DFT (r2SCAN) predicts that Li2Nb2SSe3 (space group P3m1, #156) has a bulk modulus of 75 GPa.

PET-OMat-S (machine-learned potential) predicts that CuP2Zr (space group P4/nmm, #129) has a bulk modulus of 135 GPa.

PET-OMat-S (machine-learned potential) predicts that Co2Mn (space group Fd-3m, #227) (on the lattice of TiCo2) has a bulk modulus of 161 GPa.

DFT (r2SCAN) predicts that Ga4C2SSe (space group I-4) (on the lattice of Al4C2SSe) has a bulk modulus of 129 GPa.